Calculations on P63mc AlN(10-10) on C2/c GdNbO4(110), fit 2 with r2SCAN+rVV10 with HSE06 band edges (remark: 4f levels left out) yield a VBO (film − the substrate) of 1.21 eV and a CBO (film − the substrate) of 1.66 eV.

With r2SCAN+rVV10 with HSE06 band edges, we obtain for a δ-NbN(100)/NaScO2(10-14) Schottky contact, lattice match 2 (remark: this method failed a lab check: a barrier's change between two metals on one substrate) a Schottky barrier Φn of 2.09 eV and a Schottky barrier Φp of 3.70 eV.

Calculations on aluminum fluoride (01-12) covered by aluminum nitride (10-10) with r2SCAN+rVV10 yield a work of separation per unit area of 1.31 J/m2, a shortest nearest-neighbor distance across the interface of 1.74 angstrom and an interface dipole of -2.42 eV.

Calculations on Al0.5Ga0.5As/GaAs0.8125Sb0.1875 on GaAs(001) with HSE06 + SOC yield a CBO (second layer − the first layer) of -0.370 eV, a VBO (first layer − the second layer) of -0.597 eV, a theoretical band gap Eg of the first layer of 1.96 eV and a theoretical band gap Eg of the second layer of 0.989 eV.